DFT results

According to GGA-PBE, Y3Ni (Pnma) has a shear modulus of elasticity of 19 GPa and a modulus of elasticity of 51 GPa.
According to GGA-PBE, Ni4CuAl3 (R-3m) has a shear modulus of elasticity of 44 GPa and a modulus of elasticity of 122 GPa.
According to r²SCAN, monoclinic La2GaPS6 (Pc, #7) has a shear modulus of elasticity of 23 GPa and a modulus of elasticity of 60 GPa.
At the r2SCAN+rVV10 level, monoclinic Ag3Au2In5Se10 (Cm, #8) shows a shear modulus of elasticity of 11 GPa and a modulus of elasticity of 29 GPa.
According to r²SCAN, hexagonal GdRhPb (P-62m, #189) has a shear modulus of elasticity of 38 GPa and a modulus of elasticity of 102 GPa.
According to r2SCAN+rVV10, monoclinic Tl2AgSbSe4 (C2/c, #15) has a shear modulus of elasticity of 16 GPa and a modulus of elasticity of 43 GPa.
At the GGA-PBE level, cubic RhPt3Zn4 (Im-3m, #229) shows a shear modulus of elasticity of 59.4 GPa and a modulus of elasticity of 160 GPa.
At the r²SCAN level, VSiP (P4/nmm) shows a shear modulus of elasticity of 129 GPa and a modulus of elasticity of 309 GPa.
At the r²SCAN level, tetragonal BaCaMn2Ge2 (P4/nmm, #129) shows a shear modulus of elasticity of 27 GPa and a modulus of elasticity of 64 GPa.
According to r²SCAN, orthorhombic W2FeB2 (Immm, #71) has a shear modulus of elasticity of 201 GPa and a modulus of elasticity of 498 GPa.
According to r2SCAN+U, Ra2HfWO6 (I4/mmm) has a shear modulus of elasticity of 83 GPa and a modulus of elasticity of 214 GPa.
According to r²SCAN, TiWB2 (Amm2) has a shear modulus of elasticity of 240 GPa and a modulus of elasticity of 565 GPa.
At the r²SCAN level, tetragonal Mo2ReAlSi5 (I4mm, #107) shows a shear modulus of elasticity of 186.2 GPa and a modulus of elasticity of 436 GPa.
At the r²SCAN level, GdCr3Si2 (P6/mmm) shows a shear modulus of elasticity of 85 GPa and a modulus of elasticity of 197 GPa.
According to GGA-PBE, tetragonal Rh2Te (I4/mmm, #139) has a shear modulus of elasticity of 49 GPa and a modulus of elasticity of 134 GPa.
At the r²SCAN level, orthorhombic Nb3N5 (Pnma, #62) shows a shear modulus of elasticity of 144 GPa and a modulus of elasticity of 373 GPa.
According to r²SCAN, orthorhombic TaNiB (Pnma, #62) has a shear modulus of elasticity of 186.8 GPa and a modulus of elasticity of 461 GPa.
According to r²SCAN, orthorhombic ordered W0.5Mo1.5B (Fmm2, #42) has a shear modulus of elasticity of 165.1 GPa and a modulus of elasticity of 421 GPa.
According to r²SCAN, NaSiH3 (R3m) has a shear modulus of elasticity of 3 GPa and a modulus of elasticity of 7 GPa.
At the r²SCAN level, trigonal RuOs8Pd (P3m1, #156) (spin polarisation off) shows a shear modulus of elasticity of 209 GPa and a modulus of elasticity of 530 GPa.
At the r²SCAN level, K3B6O10Br (R3m) shows a shear modulus of elasticity of 37 GPa and a modulus of elasticity of 92 GPa.
At the r2SCAN+rVV10 level, rhombohedral NaTlHg2F6 (R3, #146) shows a shear modulus of elasticity of 20 GPa and a modulus of elasticity of 55 GPa.
At the r²SCAN level, orthorhombic MoBeP (Pnma, #62) shows a shear modulus of elasticity of 88 GPa and a modulus of elasticity of 229 GPa.
According to r²SCAN, orthorhombic EuTc5H4 (Cmmm, #65) has a shear modulus of elasticity of 58 GPa and a modulus of elasticity of 157 GPa.
At the r²SCAN level, hexagonal molybdenum phosphide (MoP) (P-6m2, #187) shows a shear modulus of elasticity of 146 GPa and a modulus of elasticity of 362 GPa.
According to r²SCAN, orthorhombic Y3FeCrN5 (Imm2, #44) has a shear modulus of elasticity of 118 GPa and a modulus of elasticity of 290 GPa.
At the r²SCAN level, hexagonal IrGe (P6_3/mmc, #194) shows a shear modulus of elasticity of 77 GPa and a modulus of elasticity of 206 GPa.
According to r2SCAN+rVV10, tetragonal Ba2NiF6 (I4/mmm, #139) has a shear modulus of elasticity of 37 GPa and a modulus of elasticity of 94 GPa.
At the r²SCAN level, trigonal ZnGeTeO6 (P312, #149) shows a shear modulus of elasticity of 67 GPa and a modulus of elasticity of 175 GPa.
At the r²SCAN level, monoclinic Os3As2P4 (P2/m, #10) shows a shear modulus of elasticity of 157 GPa and a modulus of elasticity of 375 GPa.
According to r²SCAN, Mn4Rh3Au (I4/mmm) has a shear modulus of elasticity of 86 GPa and a modulus of elasticity of 219 GPa.
According to r²SCAN, orthorhombic ZrNiBe (Pnma, #62) has a shear modulus of elasticity of 63 GPa and a modulus of elasticity of 164 GPa.